* BaMnWO6 (space group P312), neutral vacant O site (Va_O), vs. pure elements, 27 atoms/cell: r2SCAN+rVV10 formation energy 3.21 eV